We ran r2SCAN meta-GGA on vacancy-mediated migration of lanthanum in nickel monoaluminide in #221 (on Al's site, paired with a vacancy of Al) (remark: not checked against measurements; the host rearranges differently round the pair and the lone vacancy) and found that its solute–vacancy binding energy (positive = attractive) is 1.93 eV.

When HCOOH* + Cl* → HCOO* + HCl* on Ir(111) (7.8 Cl/nm² precoverage) (1.03 nm² cell) is calculated with rev-vdW-DF2 (remark: the search may have missed a lower arrangement of the layer), the O-H bond length in the transition state (breaking bond) is 1.27 Å, the H–Cl distance in the transition state, forming bond is 1.51 Å, the imaginary frequency of the transition state (magnitude, rigid slab) is 482 cm⁻¹, the net atomic Bader charges summed over the adsorbate in the transition state is -0.35 e and the ZPE correction to the forward barrier is -0.11 eV.

We ran a collision-limit estimate on ωB97M(2)//PBE0-D3(BJ) on the gas-phase reaction Hf(SiH3)4 → Hf(SiH3)3 + SiH3 (remark: not checked against measurements) and found that its log10(k∞,max/s⁻¹) at 400 °C is -1.2.

When phosphorus trapped by the titanium vacancy in titanium disilicide in #63 (P next to 8 Si) is calculated with r2SCAN meta-GGA, the shortest phosphorus-silicon distance is 2.30 Å and the distance from P to the nearest ideal Ti lattice site (vacant) is 0.72 Å.

We ran r2SCAN+rVV10 on rescaled PBEsol geometries on the solute Al on the (111) surface of Co in Fm-3m (unreconstructed, with the B step (close-packed, with a triangular microfacet), on the vicinal (332) surface with terraces 11.3 Å wide, one Al per 7.3 Å of step, with Al attached to the step as an adatom) and found that its local magnetic moment on Al is 0.0 μB.

We ran r2SCAN with a full core hole on an O atom (neighbours Zn at 1.90 Å (which has 4 O), Zn at 1.91 Å (4 O), Zn at 1.96 Å (4 O), In at 2.17 Å (6 O)) in amorphous In-Zn oxide (In:Zn = 1:3) (defect-free, quenched sample 5, 1 eV broadening, energy scale calibrated to ZnO's measured peak) (remark: such values missed their lab check; a learned potential made the glass) and found that its O K-edge XANES onset energy at σ = 0.25 Mb is 532.69 eV, its intensity-weighted mean energy of the O K-edge absorption (528–548 eV) is 538.93 eV, its O K-edge XAS peak position (1st of 2 peaks) is 534.8 eV and its absorption peak position E_peak at the O K edge (peak 2 of 2) is 538.0 eV.

When the gas-phase abstraction Rh(C2H4)2(acac) + NH2 → Rh(CH3C(O)CHC(CH2)O)(C2H4)2 + NH3 (acac: acetylacetonate) is calculated with transition-state theory with Eckart tunneling on r2SCAN-D4//ωB97X-D3(BJ) (remark: not checked against measurements), the log10 of the bimolecular rate constant in cm³/(molecule·s) at 100 °C (high-pressure limit) is -13.4, the log10 of the bimolecular rate constant in cm³/(molecule·s) at 200 °C (high-pressure limit) is -13.3, the log10 of the bimolecular rate constant in cm³/(molecule·s) at 300 °C (high-pressure limit) is -13.2 and the log10 of the bimolecular rate constant in cm³/(molecule·s) at 400 °C (high-pressure limit) is -13.1.

We ran transition-state theory on r2SCAN+rVV10 on the etch step (*N)Si(OH)3 + H2O(g) + H2O(g) → *NH + H2O(g) + Si(OH)4(g) (H2O breaking the last Si-N back bond, with a second H2O as the proton's relay; once the site has reacted with 2 H2O) on non-crystalline Si3N4 with surface concentrations [NH2] = 4.3 nm⁻² and [NH] = 4.3 nm⁻² (at the Si that starts bonded to O at 1.62, O at 1.64, O at 1.64 and N at 1.75 Å, whose 1.75 Å bond breaks, 1.16 nm² cell) (remark: this method missed its lab check on barriers; a higher saddle may lie on the way; a lower path may exist; its edge-sharing tetrahedra may be unusually reactive; one patch of a glass that a learned potential made; one site of one small amorphous model; the surface is metastable, as it has a lower form) and found that its log10(k/s⁻¹) for barrier crossing from the adsorbed state at 25 °C is -25.2, its log10(k/s⁻¹) for barrier crossing from the adsorbed state at 250 °C is -9.7 and its log10(k/s⁻¹) for barrier crossing from the adsorbed state at 600 °C is -1.6.

When Nb_Hf near the a-HfO2/a-SiO2 interface (0.2 Å into the amorphous HfO2 from interface 2, at a site bonded to 7 O, Fermi level at the VBM of amorphous HfO2, against bcc Nb and hcp Hf) is calculated with HSE06 hybrid DFT (remark: one site in one model; includes a wider rearrangement of the stack; not converged with the cell's size; a hybrid's energy for a metal is a doubtful reference; not checked against measurements), the defect formation energy in charge state -3 is 16.11 eV and the defect formation energy in charge state -4 is 21.59 eV.

We ran RPBE on r2SCAN geometries on vacancy-mediated migration of gallium in Ru2Al3 in #139 (on Al's site, paired with a vacancy of Al) (remark: not checked against measurements) and found that its solute–vacancy binding energy (positive = attractive) is 0.06 eV.

When P substituting for Ir at the IrAl(110)/Ta-terminated WC-type TaN(0001) coincidence interface (most stable site, one solute atom per 1.14 nm², matched at 9:16 surface cells, rotated by 5.9°, TaN strained by -0.4% and -4.2%) is calculated with r2SCAN meta-GGA (remark: an idealized interface, with no sites tried inside the TaN), the nearest Al neighbor distance of the P solute is 2.38 Å, the nearest Ta neighbor distance of the P solute is 2.46 Å, the nearest Ir neighbor distance of the P solute is 2.50 Å, the Bader charge of the P solute is -1.73 e and the phosphorus solute atomic volume from Voronoi analysis is 14.4 Å^3.

When an O atom (bonded to 1 In and 3 Zn; 3.88 Å from the defect) at an O vacancy (charge +2; the missing O was bonded to 3 In and 1 Zn; nearest metals In at 2.2 Å, Zn at 2.2 Å, In at 2.5 Å, In at 2.5 Å and Zn at 3.2 Å) in amorphous indium zinc oxide with an atomic In:Zn ratio of 1:2 is calculated with LAK on r2SCAN geometries (remark: such values missed their lab check; a learned potential made the glass; includes a lasting rearrangement of the glass), the ¹⁷O QCC (C_Q) is -1.02 MHz.

We ran rev-vdW-DF2//r2SCAN+rVV10 on the etch step (*Ge)2(*GeCl)SiCl + Cl(g) → (*Ge)(*GeCl)SiCl2 + *Ge• (Cl• breaking the Si-Ge back bond, from the Si side; Ge in place of three of the site's Si neighbours) on Si(100)(2×1)-Cl, one Cl atop each dimer atom (1.18 nm² cell) (remark: r2SCAN+rVV10 missed its lab check on barriers; its electronic state is in doubt; semilocal DFT tends to lower or remove radicals' barriers; the saddle covers only part of the step; the saddle may be that of another motion) and found that its reverse barrier from an intermediate is 0.40 eV.

When the aqueous cleavage of the Si-N bond of Si(NH2)(OH)2-NH2 (a cluster model of silicon nitride) by F⁻ with NH4⁺ (3 further explicit waters, etchant at 1 mol/L, its parts already together, an alternative to the lowest path found, associative path) is calculated with PBE0-D3(BJ)/SMD//B3LYP-D4 (remark: this method missed its lab check; ωB97M-V's Si-N barriers are far below those from measured etch rates), the largest free energy barrier at 25 °C measured from the reactants or any preceding minimum is 48.2 kJ/mol.

We ran PBEsol on HSE06 geometries on the point defect Pt_Ge in argutite (germanium oxide) (charge +1, spin 1/2, about D2h symmetry, nucleus: O with 1 Pt at 1.91 Å and 2 Ge at 1.92 Å, 1.91 Å from the atom with the most spin, mean of 2 alike) (remark: the sign means little, as η is near 1) and found that its ¹⁷O NQCC is 6.83 MHz.

We ran r2SCAN+rVV10 on a shorted capacitor of polar (Pca21) HfO2 (001) between Mo(110) electrodes (8 cation planes thick, bcc Mo strained to fit the film, abrupt single-domain model, polarization counted from cubic fluorite, with 1/2 O removed for each outermost cation at its top interface, polarized toward the top interface, planes counted from the interface that the polarization points away from) (remark: not checked against measurements) and found that its cation ⟨q_Bader⟩ in cation layer 1 is 2.43 e, its cation ⟨q_Bader⟩ in cation layer 2 is 2.66 e, its cation ⟨q_Bader⟩ in cation layer 3 is 2.66 e, its cation ⟨q_Bader⟩ in cation layer 4 is 2.66 e, its cation ⟨q_Bader⟩ in cation layer 5 is 2.66 e and its cation ⟨q_Bader⟩ in cation layer 6 is 2.65 e.

When (CH3)3CNH2 on Mo(110) with 10.7 preadsorbed F atoms per nm² (1.12 nm² cell) is calculated with rev-vdW-DF2 (remark: the layer rearranges into a higher form than its reference, and a lower one may exist; the layer has a lower arrangement that the search missed), the shortest adsorbate-to-substrate N–Mo bond distance is 2.32 Å, the longest C–C bond in the adsorbed species is 1.54 Å and the length of the C–N bond in the adsorbed state is 1.52 Å.

When the reaction intermediate of H2O2-driven oxidation of the Si-Si bond of Si(SiH3)(OH)2-SiH3, a molecular cluster model of silicon, in water (6 further explicit waters, etchant at 1 mol/L, multistep oxidation; at this point: adduct) is calculated with ωB97M-V/SMD//B3LYP-D4, the bond order (Wiberg) of the Si–Si linkage to the departing fragment is 0.89, the IAO charge on the central Si atom is 1.12 e and the leaving-silicon IAO charge is 0.27 e.

We ran harmonic transition-state theory on RPBE//rev-vdW-DF2 on the cleavage of adsorbed SiHCl3 to adsorbed SiCl3 plus adsorbed H on Ru/Si-terminated CsCl-type RuSi(110) precovered to 16.5 Ru per nm² (0.97 nm² cell) (remark: the program warned about an electronic state; the saddle is mainly another motion than the bond's breaking; may be too fast, as any rise to the separated fragments isn't counted) and found that its log10 of the reaction probability per gas-surface collision at 300 °C is -7.3.

We ran RPBE on rescaled r2SCAN geometries on a freestanding 1.14-nm-diameter nanowire oriented along the [110] direction of platinum dialuminide in #225 (25 atoms per repeat, as Al16Pt9) (remark: not checked against measurements) and found that its energy per atom relative to the bulk crystal at 0 K (excess atoms referenced to Pt metal) is 0.385 eV/atom and its excess energy normalised by nominal surface area (T = 0 K, extra atoms referred to platinum metal) is 1.00 J m-2.

When the gas-phase dissociation Zr(tBu)(OMe)3⁺ → Zr(tBu)(OMe)2⁺ + OCH3 is calculated with ωB97M-V//ωB97X-D3(BJ) (remark: not checked against measurements), the D(0 K) is 3.61 eV.

When V_O close to the interface in SiO2/Si(001) model 3 (5.7 Å into the amorphous SiO2 from interface 1, total charge 0, reaction: Si-Si + H2O → Si-OH + H-Si) is calculated with HISS (remark: one path at one site in one model; not checked against measurements), the initial-state energy relative to the isolated neutral site and gas-phase H2O is -0.23 eV, the apparent reaction barrier measured from the isolated neutral site and gaseous H2O is 0.89 eV and the FS energy referenced to the separated reactants, neutral site and gas-phase H2O is -2.50 eV.

We ran PBEsol + Boltzmann transport with a constant relaxation time on vanadium diphosphide in #12 (r2SCAN structure, axes b < c < a) (remark: the same calculation in r2SCAN missed its lab check on Hall coefficients for a constant mean free path; a component's sign depends on the scattering that is assumed) and found that its ordinary RH at 295 K (low-field limit, directional average, negative if electron-like) is -23.6 ×10⁻¹⁰ m³/C.

When gaseous Ni(OH)(dmap) (name: (1-dimethylamino-2-propoxo)(hydroxo)nickel) is calculated with B2GP-PLYP-D3(BJ)//ωB97X-D3(BJ) (remark: not checked against measurements; spin-contaminated; an electronic state is unsure), the vertical EA is -0.40 eV, the EA_ad is -0.08 eV and the vertical detachment energy of the anion is 0.37 eV.